Calculated properties

hydroxylated monoclinic HfO2(001) (7.6 bridging OH per nm²) with adsorbed NF3, coverage 0.95 per nm², reacted: split into NO (with O from the surface, on O) and 3 × F (on Hf), 3 F-N bonds opened by ωB97M-V//r²SCAN+rVV10 (remark: not checked against measurements; other products may be lower) => ΔE_ads, reactive, from the gas phase (exothermic < 0) -5.74 eV
bilayer of GaSe-type GaInS2 (S-Ga-In-S from the bottom) on HfSe2 with its upper layer shifted 1/6 of the cell's long diagonal from AbC CaaC stacking, sites lettered bottom to top, anions in capitals, strained to a common lattice, AbC AbbA at 1/3 by r²SCAN+rVV10 (remark: not checked against measurements) => energy relative to AbC AbbA stacking 50.64 meV per unit cell, van der Waals gap (distance between facing atomic planes) 3.498 Å, electrostatic potential step Δφ across the slab (vacuum above minus below) -305.5 mV